Computed values

We ran HSE06-D3(BJ)//r2SCAN+rVV10 on the reaction O-H* + MoO2Cl2 → O-MoOCl2(OH)* on silicon (100)-(2×1) surface in which every dimer carries one OH group and one hydrogen atom (OH always on the same side of the row) (1.18 nm² supercell) (remark: r2SCAN+rVV10 missed its lab check on barriers; a higher saddle may lie on the way; an unconfirmed saddle) and found that its activation barrier relative to the adsorbed state is 1.22 eV and its ETS relative to the separated reactants is 0.17 eV. When the reaction Sn-O-H* + HfCl4 → Sn-O-HfCl3* + HCl (next cycle's ligand exchange; following O-H* + SnCl4 → O-SnCl3* + HCl and then O-SnCl3* + H2O → O-SnCl2(OH)* + HCl and then O-SnCl2(OH)* + H2O → O-SnCl(OH)2* + HCl and then O-SnCl(OH)2* + H2O → O-Sn(OH)3* + HCl; the grafted Sn is bonded to one O and one OH of the surface) on SiO2(101) surface (α-cristobalite) bearing 4.9 OH/nm² as single silanols (1.63 nm² surface cell) is calculated with rev-vdW-DF2//r2SCAN+rVV10 (remark: r2SCAN+rVV10 missed its lab check on barriers; a lower path may exist), the Ea from the adsorbed state is 0.99 eV, the ETS relative to separated reactants is -0.55 eV, the Ea,rev (from adsorbed products) is 0.00 eV and the overall reaction barrier, maximum energy rise from any state to a subsequent state, including product desorption is 1.34 eV.